Task: estimate the PBE result for Co₃Cu₉Y₂As₇ (P6̄).
Answer: formation enthalpy -0.23 eV/atom

Task: estimate the PBE result for Zn₅MgO₆ (Cm).
Answer: formation enthalpy -1.64 eV/atom

Task: estimate the r2SCAN result for PdPtFe₂ (Pmm2) (remark: doubtful: it includes the strain energy of another functional's geometry).
Answer: formation enthalpy -0.20 eV/atom

Task: estimate the PW91 result for ZrHfCaSrO₆ (F4̄3m) (remark: doubtful: it includes the strain energy of another functional's geometry).
Answer: formation enthalpy -3.37 eV/atom

Measurements on YAlO3 (perovskite, Pnma) find a formation enthalpy of -1813.4 kJ/mol (298 K).
Task: estimate the PBE result for yttrium orthoaluminate (YAlO₃) (R3̄c) (remark: doubtful: it includes the strain energy of another functional's geometry).
Answer: formation enthalpy -3.27 eV/atom

Task: estimate the SevenNet-0+D3(BJ) (machine-learned potential) result for bismuth scandate (BiScO₃) (Pmm2).
Answer: formation enthalpy -2.35 eV/atom

Q: What does PBEsol give for CuNi (Cmmm)?
A: The formation enthalpy is 0.07 eV/atom.

Task: estimate the PBE result for TiSnPb₂O₆ (P4/mmm).
Answer: formation enthalpy -1.75 eV/atom

Task: estimate the SCAN result for Pb2ZrTiO6 (P4mm) (remark: doubtful: it includes the strain energy of another functional's geometry).
Answer: formation enthalpy -2.70 eV/atom

Q: What does PBEsol give for CoFeB₂ (I4̄m2) (remark: doubtful: it includes the strain energy of another functional's geometry)?
A: The formation enthalpy is -0.44 eV/atom.

Q: What does vdW-DF-cx give for potassium tetrafluoropalladate(II) (K₂PdF₄) (I4/mmm)?
A: The formation enthalpy is -2.24 eV/atom.

Q: What does r2SCAN give for Fe3Co2Ni (P-3m1) (remark: doubtful: it includes the strain energy of another functional's geometry)?
A: The formation enthalpy is -0.11 eV/atom.